DFT results

InGaZnO4 (R3m) doped with antimony to 7.7×10²⁰ atoms/cm³ (6.25% of the gallium sites), crystal with Ga and Zn in separate layers, periodic array of neutral dopants, at the undoped r2SCAN lattice, site symmetry 3m | r2SCAN (remark: not checked against measurements) | mean nearest-neighbor distance of Sb 2.116 Å | shortest nearest-neighbor distance of Sb 2.100 Å | longest nearest-neighbor distance of Sb 2.154 Å | displacement of Sb from the lattice site 0.04 Å | mean nearest-neighbor distance of the replaced atom in the undoped host 1.932 Å
zinc-blende SiC (3C, F-43m) containing 4.5×10²⁰ Sb atoms/cm³ in place of 0.926% of the C atoms, neutral impurities periodically arranged on sites of -43m symmetry, cell dimensions from r2SCAN for the undoped crystal | r2SCAN (remark: not checked against measurements) | mean nearest-neighbor distance of Sb 2.313 Å | displacement of Sb from the lattice site 0.00 Å | mean nearest-neighbor distance of the replaced atom in the undoped host 1.887 Å
Sb-doped 4H-SiC (P6₃mc, 0.781% of Si sites substituted, 3.8×10²⁰ cm⁻³), periodic array of neutral dopants, site beside 4 C (hexagonal), at the undoped r2SCAN lattice, site symmetry 3m | r2SCAN (remark: not checked against measurements; another form is close in energy, and other methods may prefer it) | mean nearest-neighbor distance of Sb 2.064 Å | shortest nearest-neighbor distance of Sb 2.062 Å | longest nearest-neighbor distance of Sb 2.070 Å | displacement of Sb from the lattice site 0.00 Å | mean nearest-neighbor distance of the replaced atom in the undoped host 1.888 Å | mean linear lattice strain if the cell were freed 0.119 %
Si3Ge (P-4m2) with Sb on 0.694% of the Si sites (2.5×10²⁰ cm⁻³), ordered alloy, periodic array of neutral dopants, site beside 2 Si and 2 Ge, at the undoped r2SCAN lattice, site symmetry mm2 | r2SCAN (remark: not checked against measurements; another form is close in energy, and other methods may prefer it) | mean nearest-neighbor distance of Sb 2.588 Å | shortest nearest-neighbor distance of Sb 2.567 Å | longest nearest-neighbor distance of Sb 2.608 Å | displacement of Sb from the lattice site 0.01 Å | mean nearest-neighbor distance of the replaced atom in the undoped host 2.379 Å
Si3Ge (P-4m2) with Sb on 12.5% of the Ge sites (1.5×10²¹ cm⁻³), ordered alloy, periodic array of neutral dopants, at the undoped r2SCAN lattice, site symmetry -42m | r2SCAN (remark: not checked against measurements) | mean nearest-neighbor distance of Sb 2.565 Å | displacement of Sb from the lattice site 0.00 Å | mean nearest-neighbor distance of the replaced atom in the undoped host 2.396 Å